Computed values

HSE06 run on CsRbGeCl₄ (space group I4mm), +1% uniaxial strain along [110] finished: lattice constant a = 5.280 Å, lattice constant c = 16.96 Å, density = 3.041 g/cm³, mean distance to the nearest neighbour = 2.847 Å, shortest distance from Ge to its first shell of neighbours = 2.507 Å, longest distance from Ge to its first shell of neighbours = 2.889 Å
r²SCAN+D3(BJ) run on ZrTaSnS6 (space group P3m1), at 1 GPa finished: lattice constant a = 3.551 Å, lattice constant c = 17.32 Å, density = 5.120 g/cm³, mean distance to the nearest neighbour = 2.524 Å, shortest distance from Ta to its first shell of neighbours = 2.500 Å, longest distance from Ta to its first shell of neighbours = 2.500 Å
HSE06 run on γ-CuBr (space group F-43m) finished: lattice constant a = 5.730 Å, density = 5.065 g/cm³, mean distance to the nearest neighbour = 2.481 Å, mean distance from Cu to its 4 nearest neighbours = 2.481 Å; vs experimental value: a = 5.69 Å (γ, cubic), density 5.05 g/cm³
r²SCAN run on PdCu₄ (space group I4/m), +1.5% uniaxial strain along [001] finished: lattice constant a = 5.728 Å, lattice constant c = 3.729 Å, density = 9.789 g/cm³, mean distance to the nearest neighbour = 2.515 Å, shortest distance from Pd to its first shell of neighbours = 2.582 Å, longest distance from Pd to its first shell of neighbours = 2.605 Å